Simulation summary

KPtIO<sub>6</sub> [P312], evaluated at temperature T = 300 K by DFT-r2SCAN => κ-weighted median phonon group velocity for transport along the least conductive direction 1.3 km/s, κ-weighted median phonon lifetime for transport along the least conductive direction 17 ps
MgVF<sub>4</sub> [Cmmm], evaluated at temperature T = 600 K by r2SCAN+U => size of cubic forces relative to harmonic forces in per cent for classical thermal motion 29, four-phonon scattering as a percentage of all scattering of heat-carrying phonons 19, tunnelling contribution as a percentage of thermal conductivity 7
Sr6Te3SeS2 [C2/m] by r2SCAN+rVV10 => maximum phonon frequency 234 1/cm, highest zone-center longitudinal optical phonon frequency 234 1/cm, mean vibrational frequency 121 1/cm, Debye temperature θ<sub>D</sub> from the average phonon frequency 231 K, width of the largest phonon bandgap 0 1/cm, E<sub>ZPE</sub> 22.4 meV atom⁻¹
BaYAuTe<sub>2</sub>Se [Cmcm] by r2SCAN with spin–orbit coupling (remark: The undoped crystal's own electrons and holes change the coefficient by 10 μV/K or more up to 10¹⁸ per cm³ at 900 K, and the second set's often at heavier doping and lower temperature too. Those values hang on the gap, and on giving electrons and holes the same relaxation time. r2SCAN usually makes a gap too narrow. HSE06 gives these bands a gap of 1.18 eV) => intrinsic a-axis thermopower at 600 K 115 μV K⁻¹, intrinsic a-axis thermopower at 900 K -17 μV K⁻¹, Seebeck tensor component S<sub>bb</sub> at 600 K without doping 271 μV K⁻¹, Seebeck tensor component S<sub>bb</sub> at 900 K without doping 208 μV K⁻¹, c-axis Seebeck coefficient α<sub>c</sub> (undoped, T = 600 K) 97 μV K⁻¹, c-axis Seebeck coefficient α<sub>c</sub> (undoped, T = 900 K) 105 μV K⁻¹
ordered GaSb<sub>0.75</sub>As<sub>0.25</sub> [I-42m] by r2SCAN+rVV10 (remark: without LO-TO splitting) => maximum zone-center phonon frequency (no LO-TO splitting) 247 1/cm
La<sub>3</sub>Cu<sub>3</sub>Sb<sub>4</sub> [I-43d], p-type carriers by HSE06 with spin–orbit coupling => Seebeck coefficient (1e+18 cm⁻³ doping, 300 K) 525 μV K⁻¹, Seebeck coefficient (1e+19 cm⁻³ doping, 300 K) 329 μV K⁻¹, Seebeck coefficient (1e+20 cm⁻³ doping, 300 K) 148 μV K⁻¹, Seebeck coefficient (1e+21 cm⁻³ doping, 300 K) 41 μV K⁻¹
V5S8 [C2/m] by DFT-r2SCAN => rms vibrational amplitude of vanadium along a single axis at T = 0 K 0.043 Å, rms vibrational amplitude of sulfur along a single axis at T = 0 K 0.047 Å
HfTi<sub>2</sub>Ni<sub>4</sub>Sb<sub>4</sub> [I-42m], electrons as charge carriers by HSE06 with spin–orbit coupling => (PF/τ)_max (300 K) 10 ×10¹⁰ W/(m K² s), (PF/τ)_max (600 K) 32 ×10¹⁰ W/(m K² s), (PF/τ)_max (900 K) 56 ×10¹⁰ W/(m K² s)